Computed values

DFT-r2SCAN run on Al3Sc2Si2 in No. 12 finished: bulk resistivity times mean free path along the axis where the product is largest = 19.2 ×10⁻¹⁶ Ω m²
DFT-r2SCAN run on strontium digallide in No. 191 finished: bulk resistivity times mean free path along the axis where the product is largest = 40.5 ×10⁻¹⁶ Ω m²
DFT-r2SCAN run on Tm3Mg2Al2 in Cmmm finished: bulk resistivity times mean free path along the axis where the product is largest = 31.1 ×10⁻¹⁶ Ω m²
DFT-r2SCAN run on Mo2Ni3Si in P63/mmc finished: bulk resistivity times mean free path along the axis where the product is largest = 22.3 ×10⁻¹⁶ Ω m²
DFT-r2SCAN run on OsLaSi3 in No. 107 finished: bulk resistivity times mean free path along the axis where the product is largest = 22.3 ×10⁻¹⁶ Ω m²
DFT-r2SCAN run on Rh3Co3W2 in No. 187 finished: bulk resistivity times mean free path along the axis where the product is largest = 19.3 ×10⁻¹⁶ Ω m²
DFT-r2SCAN run on ZnRh5Sc2Ge2 in No. 127 finished: bulk resistivity times mean free path along the axis where the product is largest = 74.9 ×10⁻¹⁶ Ω m²
DFT-r2SCAN run on Mn2YPN in No. 63 finished: bulk resistivity times mean free path along the axis where the product is largest = 70.3 ×10⁻¹⁶ Ω m²
DFT-r2SCAN run on Au4Sr in No. 139 finished: bulk resistivity times mean free path along the axis where the product is largest = 17.6 ×10⁻¹⁶ Ω m²
DFT-r2SCAN run on Mn8MoZr3 in No. 1 finished: bulk resistivity times mean free path along the axis where the product is largest = 36.7 ×10⁻¹⁶ Ω m², transport spin polarization P_t = 2 %
r2SCAN+rVV10 run on PaHTeBr in No. 160 finished: bulk resistivity times mean free path along the axis where the product is largest = 266 ×10⁻¹⁶ Ω m², transport spin polarization P_t = 100 %
DFT-r2SCAN run on GaZn5Cu6 in No. 65 finished: bulk resistivity times mean free path along the axis where the product is largest = 8.83 ×10⁻¹⁶ Ω m²